crystal & functional & remark & result \\
\hline
crystalline Ta₃AlN₄/amorphous Al₂O₃, with 7 O/nm² at the interface & r²SCAN & a learned potential made the glass; this method failed its lab check & effective workfunction Φ_eff 4.687 eV \\
film of Na₃Sb (0001) on rhombohedral InSe (0001) & r2SCAN+rVV10 & - & W_sep 0.28 J m⁻²; shortest distance across the interface 2.98 Å; interface dipole (ID) -1.13 eV \\
CuPd(110) on BaF2(111) (fluorite structure) & r2SCAN+rVV10 & this method failed a lab check: a work of adhesion's change between two substrates & W_sep 0.64 J m⁻²; interfacial work of adhesion (bounded above by 2γ of the metal) 0.64 J m⁻²; contact angle 132 ° \\
BaSn0.75Ti0.25O3/KTaO3 on BaSn0.75Ti0.25O3(001) & a dielectric-dependent hybrid + spin-orbit coupling & - & ΔEv (BaSn₀.₇₅Ti₀.₂₅O₃ relative to KTaO₃) -0.461 eV; calculated Eg(BaSn₀.₇₅Ti₀.₂₅O₃) 4.315 eV; calculated Eg(KTaO₃) 3.549 eV \\
Fm-3m RbF(100) on I-42m Cu2WS4(001) & r2SCAN+rVV10 & - & W_sep 0.22 J m⁻²; shortest distance across the interface 3.58 Å; interface dipole (ID) -0.38 eV \\
ML ZrNCl in contact with graphite & r2SCAN+rVV10 with HSE06 band edges & this method failed a lab check: a barrier's change between two contacts, against spectra & n-SBH 0.259 eV; p-SBH 2.622 eV \\
crystalline Ta₃Pd/amorphous ZrO₂ & r2SCAN with HSE06 band edges & a learned potential made the glass; doubtful & p-SBH 4.007 eV \\
Na (110) on CoSi (001) & r2SCAN+rVV10 & - & W_sep 1.36 J m⁻²; interfacial work of adhesion (bounded above by 2γ of the metal) 0.53 J m⁻²; contact angle 0 °; interlayer distance at the interface 2.22 Å \\
AlSb (110)/YNiSb (110) heterointerface & r2SCAN+rVV10 with HSE06 band edges & - & ΔEv (AlSb relative to YNiSb) -0.83 eV; ΔEc (AlSb relative to YNiSb) 0.33 eV \\
film of ZrN (100) on Ta₃I₇ (001) & r2SCAN+rVV10 & this method failed a lab check: work of separation & W_sep 0.68 J m⁻² \\
amorphous Al₀.₆P₀.₄O₁.₁₆N₀.₅/GaN & dielectric-dependent PBE0 & a learned potential made the glass & calculated insulator bandgap Eg 6.744 eV \\
film of LaBi (100) on Fe (100) & r2SCAN+rVV10 & - & W_sep 1.53 J m⁻²; shortest distance across the interface 2.71 Å; contact potential difference -0.06 eV \\
bilayer with Mo₀.₇₅W₀.₂₅Se₂ on top of HfNCl & r2SCAN+rVV10 with HSE06 band edges & this method failed a lab check: barrier for holes & ΔEv (HfNCl relative to Mo₀.₇₅W₀.₂₅Se₂) -1.945 eV \\
P-4m2 InGaAs2(112) [zincblende (110)] on P-4m2 AlInP2(100) [zincblende (110)], fit 3 & r2SCAN+rVV10 & - & W_sep 1.85 J m⁻²; minimum film–substrate interatomic distance 2.37 Å; interfacial dipole step Δ_dip -0.19 eV \\
film of hexagonal NbN (10-10) on SiC (110) [F-43m] & r2SCAN+rVV10 & - & shortest distance across the interface 1.79 Å; interface dipole (ID) -0.18 eV \\
film of PtSi (101) on KNiF₃ (110) & r2SCAN+rVV10 & - & shortest distance across the interface 2.27 Å; interface dipole (ID) -0.06 eV \\
film of Hf₅Te₄ (110) on SiO₂ (100) [I-42d] & r2SCAN+rVV10 & - & shortest distance across the interface 1.96 Å \\
monolayer PtS2 on Cr(100) & r2SCAN+rVV10 with HSE06 band edges & the sheet didn't stay whole; this method failed a lab check: a barrier's change between two contacts, against spectra & n-SBH 1.867 eV; p-SBH 0.783 eV \\
film of TaN (10-11) [P-6m2] on Bi₂Al₄O₉ (010) & r2SCAN+rVV10 & this method failed a lab check: work of separation & W_sep 3.05 J m⁻² \\
Si (100)/SrBr₂ (001) heterointerface & r2SCAN+rVV10 with HSE06 band edges & - & ΔEv (Si relative to SrBr₂) 2.89 eV; ΔEc (Si relative to SrBr₂) -1.50 eV \\
film of CoSn₂ (101) on As₂Se₃ (010) & r2SCAN+rVV10 & this method failed a lab check: work of separation & W_sep 0.49 J m⁻² \\
Ag (001) on BaF₂ (110) & r2SCAN+rVV10 with HSE06 band edges & - & n-SBH 4.04 eV \\
Re₃Rh/amorphous ZrO₂ & r2SCAN with HSE06 band edges & a learned potential made the glass; doubtful & p-SBH 3.625 eV \\
Rh₂Si on N-terminated diamond (100) & r²SCAN & - & interfacial energy 3.59 J m⁻² \\
ScNiGa₂ on c-BN (001) & r²SCAN & - & interfacial energy 3.14 J m⁻² \\
Nb₃Ru/amorphous HfO₂ & r2SCAN with HSE06 band edges & a learned potential made the glass; doubtful & p-SBH 4.049 eV \\
PdCoO₂ on InGaAs₂ (001) & r²SCAN & - & interfacial energy -1.59 J m⁻² \\
amorphous Al0.7Be0.3O1.16N0.13 on GaN & dielectric-dependent PBE0 & a learned potential made the glass & calculated insulator bandgap Eg 6.455 eV \\
CuGa₂ on 3C-SiC (100) & r²SCAN & - & interfacial energy 1.90 J m⁻² \\
V (110) on BaO (110) & r2SCAN+rVV10 with HSE06 band edges & - & n-SBH -0.27 eV \\
film of LaZn (110) on Li₃As (0001) & r2SCAN+rVV10 & this method failed a lab check: work of separation & W_sep 0.90 J m⁻² \\
HfH₂ on Ge (110) & r2SCAN with HSE06 band edges & this method failed its lab check & n-SBH 0.48 eV; p-SBH 0.18 eV \\